Computed values

Compound & Symmetry & Method & Electron effective mass m* [m_0] \\
\hline
Cs$_2$GeCl$_5$Br & No. 107 & r2SCAN+D3(BJ) & 0.69 \\
PbZn$_5$S$_5$Se & No. 156 & HLE17 & 1.20 \\